Simulation summary

compound	symmetry	case	method	remark	result	measured
Ir2WMoZr2Hf2	P-4m2, tetragonal	-	DFT-r2SCAN	-	density ρ 14.10 g/cc; average distance from each atom to its closest neighbor 2.843 Å; mean separation ⟨d⟩ between molybdenum and its 8 closest neighbors 2.842 Å; mean separation ⟨d⟩ between tungsten and its 8 closest neighbors 2.848 Å	-
Zn3Sr2Ba2F14	P3, trigonal	-	SevenNet-0+D3(BJ) (machine-learned potential)	-	bulk modulus K 63 GPa	-
RbAgI2	I-4m2	-	DD-RSH-CAM	-	calculated max. energy gap near EF 4.499 eV; calculated E_gap (HOMO-LUMO) 4.499 eV	-
Zn6Ag5Au	Cmmm, orthorhombic	Al substitutional on Zn (AlZn) (next to 6 Ag and 2 Au), 1 in 18	DFT-r2SCAN	-	near-Fermi-level density of states (DOS, window half-width ≈ 0.4 eV) 0.229 states/eV per atom	-
AlScCl6	R3, rhombohedral	-	HSE03	-	calculated bandgap 5.01 eV	-
Pt2CaGeSi(100) slab	P4/nmm, tetragonal	6.4 Å film	r2SCAN+SOC	-	work function 4.13 eV	-
HfSeTe	P-3m1, trigonal	nanosheet, 1 layer	vdW-DF2	doubtful	CBM depth below vacuum 4.88 eV	-
Al11Re4	P-1, triclinic	Ge substitutional on Al (GeAl) (site 2 of 6), 9.09% Ge	DFT-r2SCAN	-	near-Fermi-level density of states (DOS, window half-width ≈ 0.4 eV) 0.094 states/eV per atom	-
t-hafnium oxide(100) slab	-	3.6 Å film	PET-OMat-S+D3(BJ) (machine-learned potential)	doubtful: the cells may differ in a second way, such as a distortion that only some of them made, so their differences needn't come from the stated change	surface energy σ 1.22 J m⁻²	-
Mg2Ru2Sn	P4/mbm	-	SG4	doubtful: it includes the strain energy of another functional's geometry	E_f -0.04 eV per atom	-
ZnCdMg2Te4	Cm, monoclinic	-	DFT-PBEsol	-	bulk modulus K 40 GPa	-
NiFeCaAs2	-	(100) thin film, about 8 Å thick, with Sb for the outermost As	DFT-HSE06	-	calculated bandgap 0.00 eV	-
Nb4WCr3N4	Amm2	neutral N vacancy (site 3 of 3), 24-atom cell	DFT (LDA)	-	near-Fermi-level density of states (DOS, window half-width ≈ 0.4 eV) 0.455 states/eV per atom	-
Ba4PI5(100) slab	C2/m, monoclinic	10.1 Å film	DFT-HSE06	-	CBM depth below vacuum 2.57 eV	-
beta-nickel monoaluminide	-	-	DFT-HSE06	-	calculated bandgap 0.00 eV	band gap = 0 eV (CsCl structure, metallic, no gap)
Al2Zr3	P4_2/mnm, tetragonal	-	PET-OMat-S (machine-learned potential)	-	V/N 20.5 A^3/atom	-